Simulation summary

At the linear response in LDA level, gamma-titanium monoaluminide in P4/mmm shows a Stoner factor (maximum value) of 0.65.